Compound	Symmetry	System	Theory	Remark	Result
loss of one H atom from adsorbed HCHO to the Mo(110) surface, leaving HCO* and H*, at a CH2CHCH2 precoverage of 2.7 per nm²	-	1.12 nm² of surface per periodic cell	RPBE//rev-vdW-DF2	-	activation energy from the adsorbed reactant 0.47 eV; activation energy of the reverse reaction from the separately adsorbed products 1.06 eV; E_TS(covered) − E_TS(clean), both relative to the gas phase 0.33 eV
amorphous In-Ga oxide (In:Ga = 1:5)	-	Ga atom (bonded to 5 O; 3.39 Å from the defect) at an O vacancy holding one H (charge -1; as H on metal; the missing O was bonded to 3 Ga; nearest metals Ga at 1.8 Å, Ga at 1.8 Å, Ga at 2.6 Å, Ga at 3.4 Å and Ga at 3.5 Å)	HSE06 on r²SCAN geometries	such values missed their lab check; a learned potential made the glass; metals trap two of the electrons, and in HSE06 such forms are almost never as stable as charge +1; includes a lasting rearrangement of the glass	nuclear quadrupole coupling constant C_Q of ⁷¹Ga 28.8 MHz
monoclinic ZrO2	-	substitutional Ta on the Zr site, total magnetic moment 0 μB for q = +1 and 1 μB for q = 0	HISS + one-dimensional multiphonon theory with HSE06 coupling	from an extrapolated curve; near or past the s-wave limit, so it only shows fast capture; such values missed their lab check badly, and real capture can be far faster	electron capture cross section by direct multiphonon emission at 300 K for the defect in charge state +1 4.4e-13 cm²
rhombohedral perovskite LaAlO3	-	substitutional Co on the Al site, total magnetic moment 2 μB for q = 0 and 3 μB for q = -1, metastable configuration at q = 0	DD-r²SCAN + one-dimensional multiphonon theory with HSE06 coupling	a lower electronic state was found; from an extrapolated curve; other routes probably dominate; such values missed their lab check badly, and real capture can be far faster	σ_p (direct multiphonon, 300 K, q = -1) 8.5e-18 cm²
wurtzite GaN	P6_3mc	defect pair of substitutional Ca on the Ga site and substitutional Ge on the Ga site, global-minimum configuration found for each charge state	DD-r²SCAN	its two charges lie on unlike sites or axes; not checked against measurements	(+/0) level relative to the valence band maximum 0.47 eV; pressure coefficient of the (+1/0) transition level relative to the valence band maximum -3 meV/GPa; linear pressure coefficient of E_CBM − ε(+1/0) 40 meV/GPa
clean CuO(111) slab	-	top Cu atom (originally bonded to 3 O) carrying 2 Cl and 1 NH3 (the surface has 2 H on its O atoms), simulation cell with a 1.39 nm² cross-section parallel to the surface	r²SCAN+rVV10	a state may be metastable; r2SCAN+rVV10 distorts this crystal's cell	Bader charge of the Cu atom 0.71 e; total net charge on the ligands (Bader) -1.03 e; displacement of the Cu atom away from the surface 2.14 Å; number of bonds anchoring the copper atom to the surface that remain 0
prereaction complex for the ligand exchange Ti(CH3)Cl3(g) + Al(C2H5)3(g) → Ti(C2H5)Cl3(g) + Al(C2H5)2(CH3)(g)	-	singlet state	ωB97X-D3(BJ)	-	entropy with respect to the infinitely separated reactants (298 K, 1 bar) -175.2 J/(mol K); length of the extra chlorine-aluminum bond connecting the two reaction partners 2.61 Å; Mayer bond order of the extra chlorine–aluminum bond connecting the two reactant fragments 0.24; overall charge on the first reactant's atoms by Hirshfeld (stockholder) partitioning 0.21 e
single Bi adatom on clean NiSi(010) (Pnma setting with b as the shortest axis)	-	-	RPBE	the same calculation in r2SCAN+rVV10 missed its lab check on metal adatoms; the thin slab distorts; the surface is metastable, as it has a lower form	adatom adsorption energy E_ads (gas-phase atom as zero, negative if bound) -2.943 eV